Computed values

harmonic transition-state theory on rev-vdW-DF2 gives the reaction RhCl(CO)2* → RhCl(CO)* + CO* on Rh(111) precovered with 15.9 Zn per nm² (1.01 nm² cell) (remark: this method missed its lab check on clean surfaces' barriers; it may split as it lands; may be too fast, as any rise to the separated fragments isn't counted) a log10 of the forward rate constant in s⁻¹ (200 °C) of 2.6, a log10 of the forward rate constant in s⁻¹ (300 °C) of 4.3 and a log10 of the forward rate constant in s⁻¹ (400 °C) of 5.6.